Calculated properties

- ordered CdTe0.2S0.8 in I-4, (211) surface: r2SCAN surface energy 0.55 J/m2
- SrY15Au16 in Fm-3m, (111) surface: r2SCAN surface energy 1.05 J/m2
- LuAg16In7B8S32 in I-4, (100) surface: r2SCAN (remark: perhaps lowered by a distortion) surface energy 0.68 J/m2
- AgIn3As2Te2 in P-4m2, (001) surface: r²SCAN+rVV10 surface energy 0.32 J/m2
- Fe5Al4Si in P4/mmm, (110) surface: r2SCAN surface energy 1.78 J/m2
- NiAs-type VP in P63/mmc, (10-12) surface: PBEsol surface energy 2.18 J/m2
- KCuZnTe2 in I-4m2, (105) surface: r²SCAN+rVV10 surface energy 0.35 J/m2
- HfTi2O6 in Pbcn, (210) surface: r²SCAN+rVV10 surface energy 1.56 J/m2
- Hf4N in Pm-3m, (310) surface: r2SCAN surface energy 2.21 J/m2
- Zr3Si in P42/n, (510) surface: r²SCAN+rVV10 surface energy 2.15 J/m2
- ordered CuInTe0.5S1.5 in C2, (001) surface: r2SCAN surface energy 0.43 J/m2
- Hf4AlC2N in P63/mmc, (10-11) surface: r2SCAN surface energy 2.18 J/m2